DFT results

## amorphous SiO2 surface with an OH density of 4.1 nm⁻², WCl5 adsorbed on a full inhibitor layer of bis(dimethylamino)dimethylsilane (bound by SiMe2(NMe2)2 + H* → SiC4H12N* + C2H7N; 2.1 per nm²), less one molecule per cell,, 1.45 nm² of surface per supercell
rev-vdW-DF2//r2SCAN+rVV10 results
remark: not checked against measurements; a better pose may have been missed; one patch of a glass that a learned potential made; the reference layer relaxed to a lower form; the slab has a lower form
molecular adsorption energy (negative if bound): -0.80 eV

## clean Ru(0001), (cyclopentadienyl)tris(dimethylamido)hafnium adsorbed on a full inhibitor layer of ethanethiol (bound by EtSH → C2H5S* + ½ H2; 6.3 per nm²), less one molecule per cell,, 1.57 nm² of surface per supercell
rev-vdW-DF2//r2SCAN+rVV10 results
remark: not checked against measurements
molecular adsorption energy (negative if bound): -0.59 eV

## bare W(110), MoOF4 adsorbed on a full inhibitor layer of (dimethylamino)trimethylsilane (bound by SiMe3(NMe2) → SiC5H14N* + ½ H2; 2.0 per nm²), 1.48 nm² cell
r2SCAN+rVV10 results
remark: not checked against measurements
molecular adsorption energy (negative if bound): -2.01 eV

## non-crystalline Si3N4 with 4.3 surface NH2 and 4.3 surface NH per square nanometer, WOCl4 adsorbed, 1.16 nm² of surface per supercell
r2SCAN+rVV10 results
remark: not checked against measurements; includes a surface proton's move; one patch of a glass that a learned potential made; the slab has a lower form
molecular adsorption energy (negative if bound): -1.95 eV